Computed values

formula & symmetry & functional & result \\
\hline
delafossite LuAgO2 & R-3m & PET-OMat-S (machine-learned potential) & volume 15.7 Å3/atom \\
HfZrSe4 & P-3m1 & PBE+D3(BJ) & ΔH$_{f}$ -1.34 eV per atom \\